First-principles data

Q: What does r²SCAN give for ordered inverse spinel Mg2TiO4?
A: The volume is 11 Å³/atom.

Task: estimate the r²SCAN result for Fe2Pt intermetallic (I4/mmm, no. 139).
Answer: largest atomic moment 3.06 μB, magnetisation 1.89 T, size of the spin polarisation at Fermi level 73 % and lead of parallel spins over the best other order 14 meV per magnetic atom